DFT-LDA run on ScIn₃S₆ (010) surface (space group P2₁/m), 3.8 Å film (remark: doubtful: it includes the strain energy of another functional's geometry) finished: surface energy = 0.41 J/m²
GGA-PBEsol run on La₃RhNi₂Sn₃ (101̄0) surface (space group P6̄2m), 12.8 Å film finished: surface energy = 1.23 J/m²
r2SCAN+rVV10 run on ZrPd₃ (100) surface (space group I4/mmm), 4.0 Å film (remark: doubtful: it includes the strain energy of another functional's geometry) finished: surface energy = 2.26 J/m²
DFT-LDA run on SnPo (110) surface (space group F4̄3m), 12.7 Å film (remark: doubtful: the cells may differ in a second way, such as a distortion that only some of them made, so their differences needn't come from the stated change) finished: surface energy = 0.09 J/m²
N12 run on Ca2NF (space group Fd-3m), (001) surface, 9.9 Å film (remark: doubtful: it includes the strain energy of another functional's geometry) finished: surface energy = 0.59 J/m²
GGA-PBEsol run on ZrAgZn₂ (110) surface (space group Fm3̄m), 6.8 Å film finished: surface energy = 1.55 J/m²
HISS run on Mn₆Co₅Pt (001) surface (space group Immm), 12.1 Å film (remark: doubtful: it includes the strain energy of another functional's geometry) finished: surface energy = 0.87 J/m²
rMS-RPBEl run on Ga2Al2AsSb3 (space group Cm), (010) surface, 6.4 Å film (remark: doubtful: it includes the strain energy of another functional's geometry) finished: surface energy = 0.53 J/m²
r2SCAN+SOC run on TiVMo₂N₄ (112̄0) surface (space group P6̄m2), 4.2 Å film finished: surface energy = 2.81 J/m²
DFT-LDA run on Si₂CSn (100) surface (space group Fmm2), 9.2 Å film (remark: doubtful: it includes the strain energy of another functional's geometry) finished: surface energy = 1.15 J/m²
GGA-PBEsol run on LaTeSe₂O (100) surface (space group P4/nmm), 4.1 Å film finished: surface energy = 0.54 J/m²
HSE run on InGa3P3Sb (space group P3m1), (11-20) surface, 6.0 Å film (remark: doubtful: it includes the strain energy of another functional's geometry) finished: surface energy = 0.57 J/m²
SevenNet-l3i5 (machine-learned potential) run on TiTaMnIr (110) surface (space group F4̄3m), 4.3 Å film finished: surface energy = 1.63 J/m²
GGA-PBEsol run on Hf₄ZnAlN₂ (112̄0) surface (space group P6̄m2), 8.0 Å film finished: surface energy = 2.20 J/m²
HSE run on Nb5W3 (space group P4/mmm), (110) surface, 6.8 Å film (remark: doubtful: it includes the strain energy of another functional's geometry) finished: surface energy = 2.89 J/m²
SevenNet-0 (machine-learned potential) run on Pb₃Se₂Te (112̄0) surface (space group P3̄m1), 8.8 Å film finished: surface energy = 0.21 J/m²
MS1 run on CsInBr₃ (010) surface (space group P1̄), 15.0 Å film (remark: doubtful: it includes the strain energy of another functional's geometry) finished: surface energy = 0.10 J/m²
GGA-PBEsol run on LiSnBr3 (space group P21/m), (010) surface, 6.5 Å film finished: surface energy = 0.19 J/m²
HSE run on YSc₄Ir₅ (110) surface (space group P4/mmm), 9.1 Å film (remark: doubtful: it includes the strain energy of another functional's geometry) finished: surface energy = 2.12 J/m²
r2SCAN+SOC run on TaNbVW (110) surface (space group F4̄3m), 4.5 Å film finished: surface energy = 2.73 J/m²
SevenNet-0 (machine-learned potential) run on Heusler VCo₂Ga (110) surface, 4.0 Å film finished: surface energy = 1.81 J/m²
WC run on Sr₂Pd₂Ga (010) surface (space group C2/c), 11.9 Å film (remark: doubtful: it includes the strain energy of another functional's geometry) finished: surface energy = 1.05 J/m²
r²SCAN run on Hf2Al (space group I4/mcm), (100) surface, 13.5 Å film finished: surface energy = 2.19 J/m²
PET-MAD-S 1.6 (machine-learned potential) run on B₄PAs₂Sb (112̄0) surface (space group R3m), 6.8 Å film finished: surface energy = 1.43 J/m²